DFT results

When LiMgRhO4 in Imma is calculated with r²SCAN, the electron mass (along b) is 7.1 m_e and the electron mass (along a) is 7.7 m_e.
When RhAgF5 in C2/c, no. 15 is calculated with r²SCAN, the electron mass (at 12° from the normal to the bc plane) is 1.6 m_e, the electron mass (along b) is 3.0 m_e and the electron mass (at 12° from c) is 10 m_e.
When CaSc2Te4 in Imma is calculated with r2SCAN+rVV10, the electron mass (along b) is 0.29 m_e, the electron mass (along a) is 0.36 m_e and the electron mass (along c) is 2.0 m_e.
We ran r2SCAN+rVV10 on Dy2PmNa3Te6 in C2/m, no. 12 and found that its electron mass (along a) is 0.39 m_e, its electron mass (along b) is 0.40 m_e and its electron mass (normal to the ab plane) is 0.60 m_e.
We ran r2SCAN+rVV10 on BiCa2SrP in P4/mmm, no. 123 and found that its electron mass (in the ab plane) is 0.14 m_e and its electron mass (along c) is 0.049 m_e.
When ThCs2Br2Cl4 in C2/m, no. 12 is calculated with r2SCAN+rVV10, the electron mass (along c) is 27 m_e.
We ran r²SCAN on IrAgS2 in P63/mmc, no. 194 and found that its electron mass (in the ab plane) is 0.37 m_e and its electron mass (along c) is 0.31 m_e.
We ran r2SCAN+rVV10 on YTlI4 in C2/m, no. 12 and found that its electron mass (along b) is 0.35 m_e and its electron mass (along a) is 1.5 m_e.
We ran r2SCAN+rVV10 on InRbCl2F2 in P4/mmm, no. 123 and found that its electron mass (in the ab plane) is 0.54 m_e and its electron mass (along c) is 0.29 m_e.
When ZnNaRbBr4 in P21/m, no. 11 is calculated with r2SCAN+rVV10, the electron mass (along b) is 0.36 m_e, the electron mass (at 4° from c) is 0.37 m_e and the electron mass (at 4° from the normal to the bc plane) is 0.39 m_e.
When BaSr2(PO4)2 in R-3m is calculated with r²SCAN, the electron mass (in the ab plane) is 1.5 m_e and the electron mass (along c) is 0.89 m_e.
When HoDyO2Te in P21/m, no. 11 is calculated with r²SCAN, the electron mass (at 12° from [10−1]) is 0.42 m_e, the electron mass (along b) is 0.85 m_e and the electron mass (at 20° from [101]) is 0.95 m_e.
When BaLiP in P-6m2, no. 187 is calculated with r2SCAN+rVV10, the electron mass (in the ab plane) is 0.65 m_e and the electron mass (along c) is 0.12 m_e.
We ran r2SCAN+rVV10 on C19H11BrN2O3 in P-1 and found that its electron mass (at 8° from b) is 4.8 m_e, its electron mass (at 6° from the normal to the ab plane) is 18 m_e and its electron mass (at 15° from a) is 45 m_e.
We ran r²SCAN on W3TiK2O12 in R-3m, no. 166 and found that its electron mass (in the ab plane) is 0.97 m_e and its electron mass (along c) is 12 m_e.
When SrPdO3 in Cmcm is calculated with r²SCAN, the electron mass (along a) is 1.2 m_e, the electron mass (along b) is 1.6 m_e and the electron mass (along c) is 2.2 m_e.
We ran r²SCAN on beta-ZnB4O7 and found that its electron mass (along c) is 0.50 m_e, its electron mass (along a) is 0.75 m_e and its electron mass (along b) is 0.95 m_e.
When InMgBiCl6 in P-31c, no. 163 is calculated with r2SCAN+rVV10, the electron mass (in the ab plane) is 0.86 m_e and the electron mass (along c) is 1.4 m_e.
When Ba3Sb2Se7 in C2/c, no. 15 is calculated with r2SCAN+rVV10, the electron mass (along b) is 1.4 m_e, the electron mass (at 17° from c) is 1.4 m_e and the electron mass (at 17° from the normal to the bc plane) is 1.8 m_e.
We ran r2SCAN+rVV10 on ThSrLi2Cl8 in P2/m, no. 10 and found that its electron mass (at 21° from the normal to the bc plane) is 26 m_e.
When Ag2CaF8 in I422, no. 97 is calculated with r²SCAN, the electron mass (in the ab plane) is 5.7 m_e and the electron mass (along c) is 1.6 m_e.
We ran r²SCAN on LiIr(SO4)2 in C2/m and found that its electron mass (along b) is 0.63 m_e, its electron mass (at 14° from the normal to the ab plane) is 6.4 m_e and its electron mass (at 14° from a) is 14 m_e.
When SnLaF5 in C2/c, no. 15 is calculated with r²SCAN, the electron mass (along c) is 0.93 m_e and the electron mass (along b) is 1.4 m_e.
We ran r2SCAN+rVV10 on Bi2CdS4 in C2/m and found that its electron mass (along b) is 0.18 m_e, its electron mass (at 2° from c) is 0.32 m_e and its electron mass (at 2° from the normal to the bc plane) is 0.85 m_e.